formula  system  theory  remark  result
Br-adatom-covered C49-TiSi2(021) (Si-terminated, axes a < c < b)  1.36 nm² cell  rev-vdW-DF2  not checked against measurements; at best metastable in rev-vdW-DF2; may be far too high, as forms that rebuild the surface were set aside  average formation energy per adsorbate at a coverage of 11.1 nm⁻², relative to gas-phase Br2 -1.33 eV
an adlayer of atomic C on Ru(10-11)  0.93 nm² cell  optB88-vdW//rev-vdW-DF2  lies above a mixture of thinner and denser layers in rev-vdW-DF2  average formation energy per adsorbate at a coverage of 9.7 nm⁻², relative to gas-phase CH4 and H2 1.57 eV